PbRu(PO4)2 (space group C2/m)
functional: r2SCAN
sizes of spin moments (with spin-orbit coupling, Ru): 1.09 μB

Li7NpSe6 (space group R3, no. 146)
functional: r2SCAN
sizes of spin moments (with spin-orbit coupling, Np): 2.38 μB

Na4Y3NpS8 (space group R-3m, no. 166)
functional: r2SCAN
sizes of spin moments (with spin-orbit coupling, Np): 3.45 μB
net spin moment (with spin-orbit coupling): 3.87 μB per formula unit

Hf10MnSb5 (space group I422, no. 97)
functional: r2SCAN
sizes of spin moments (with spin-orbit coupling, Mn): 3.36 μB